First-principles data

At the r²SCAN+rVV10 level, orthorhombic VAu<sub>5</sub>BeSb<sub>3</sub> (Pmma) shows a density of 11.50 g/cm3, a decomposition energy ΔE<sub>d</sub> (compound minus competing phases) of 138 meV atom⁻¹, an E<sub>coh</sub> of 3.60 eV atom⁻¹ and a DOS at E<sub>F</sub> of 0.47 per eV per atom.
At the r²SCAN+U level, monoclinic Zn<sub>2</sub>Ti<sub>2</sub>O<sub>5</sub> (Cm) shows a density of 4.69 g/cm3, a decomposition energy ΔE<sub>d</sub> (compound minus competing phases) of 59 meV atom⁻¹ and a DOS at E<sub>F</sub> of 0.04 per eV per atom.
At the GGA-PBEsol level, tetragonal Zr<sub>3</sub>Ti<sub>2</sub>Fe<sub>2</sub>Pd<sub>4</sub>Sn<sub>5</sub> (P4<sub>2</sub>/nmc) shows an E<sub>f</sub> of -0.62 eV atom⁻¹.
According to r²SCAN, tetragonal MnFeSe<sub>2</sub> (I-42d) has a total magnetic moment per atom of 0.25 Bohr magnetons per atom.
At the r²SCAN level, cubic Mg<sub>3</sub>SbN (Pm-3m) shows a bulk modulus of 86 GPa.
According to r²SCAN+U, FeScTiO5 (P21/c) has a density of 4.49 g/cm3.
According to r²SCAN+U+rVV10, monoclinic CuFe(CO<sub>3</sub>)<sub>2</sub> (C2) has a total magnetic moment per atom of 0.30 Bohr magnetons per atom.
At the r²SCAN level, Ca2ZnIrO6 (P21/c) shows a resultant moment per magnetic site with spin orientations relaxed of 0.00 μB.
According to r²SCAN, SrFeN (Cmcm) has an E<sub>f</sub> of -0.50 eV atom⁻¹.
According to r²SCAN, Sr2TiSiO6 (P21/m) has a total magnetic moment per atom of 0.00 Bohr magnetons per atom.
According to r²SCAN, tetragonal LaRh<sub>2</sub> (I4<sub>1</sub>/amd) has an E<sub>f</sub> of -0.54 eV atom⁻¹.
According to r²SCAN, Rh2O3(II)-type Ga<sub>2</sub>O<sub>3</sub> has an E<sub>f</sub> of -2.01 eV atom⁻¹. In the lab, Ga2O3 (C2/m) shows a formation enthalpy of -1080 kJ/mol, or -2.24 eV/atom (298 K).